Computed values

[GGA-PBE] Li2PdGa (space group #216), (110) surface plane, thickness t = 8.5 Å: E_surf = 0.99 J/m²